Simulation summary

## Ge6Si3Sn (#8), -1.2% uniaxial deformation along [100]
PBEsol results
longest Ge bond length in the first coordination shell: 2.606 Å
average strain perpendicular to the loading direction: 0.219 %

## MgGeSb2 (Pna21), +0.5% biaxial strain in the (001) plane
PBEsol results
longest Ge bond length in the first coordination shell: 2.661 Å
ε⊥ (normal to the (001) plane): -0.352 %

## GeMg2O4Sn (#8), -3% uniaxial deformation along [100]
rev-vdW-DF2 results
longest Ge bond length in the first coordination shell: 2.279 Å
average strain perpendicular to the loading direction: 0.929 %

## GeSc2SeTe3 (#44), +0.8% uniaxial deformation along [010]
r2SCAN results
remark: doubtful
longest Ge bond length in the first coordination shell: 3.138 Å

## Ge2STe (#8), (100) in-plane biaxial strain of -0.75%
LDA results
longest Ge bond length in the first coordination shell: 3.076 Å
ε⊥ (normal to the (100) plane): 0.785 %

## GeRu2SiY2 (#31), +0.5% uniaxial deformation along [100]
PBE results
longest Ge bond length in the first coordination shell: 2.593 Å
average strain perpendicular to the loading direction: -0.206 %

## GeO6Si2 (#5), (001) in-plane biaxial strain of -1.6%
PBEsol results
longest Ge bond length in the first coordination shell: 1.743 Å
ε⊥ (normal to the (001) plane): 0.569 %

## Sn3GeSi2N8 (Pm), +0.75% biaxial strain in the (100) plane
r2SCAN results
longest Ge bond length in the first coordination shell: 1.887 Å
ε⊥ (normal to the (100) plane): -0.576 %

## GeSi (#51), (010) in-plane biaxial strain of -1%
PBEsol results
longest Ge bond length in the first coordination shell: 2.426 Å
ε⊥ (normal to the (010) plane): 0.534 %

## GeSiTi2 (#51), (010) in-plane biaxial strain of -1%
r2SCAN results
longest Ge bond length in the first coordination shell: 2.598 Å
ε⊥ (normal to the (010) plane): 1.381 %

## Mg3GeO4 (Cm), -1.5% biaxial strain in the (010) plane
rev-vdW-DF2 results
longest Ge bond length in the first coordination shell: 1.902 Å
ε⊥ (normal to the (010) plane): 0.782 %

## Ge3Pt2 (#62), +2.4% uniaxial deformation along [001]
r2SCAN results
longest Ge bond length in the first coordination shell: 2.643 Å
average strain perpendicular to the loading direction: -0.907 %

## SnGeTe2 (Pmn21), at 1 GPa
rev-vdW-DF2 results
longest Ge bond length in the first coordination shell: 2.828 Å
relative change in volume ΔV/V0: -3.525 %

## FeGe2 (#69), (001) in-plane biaxial strain of +2%
PBEsol results
longest Ge bond length in the first coordination shell: 3.176 Å
ε⊥ (normal to the (001) plane): -0.900 %

## Ge3Sn2 (#8), (001) in-plane biaxial strain of +1.5%
r2SCAN results
longest Ge bond length in the first coordination shell: 2.716 Å
ε⊥ (normal to the (001) plane): -0.963 %

## Ge2HfTi (#51), (001) in-plane biaxial strain of +2.4%
PBEsol results
longest Ge bond length in the first coordination shell: 3.014 Å
ε⊥ (normal to the (001) plane): -3.495 %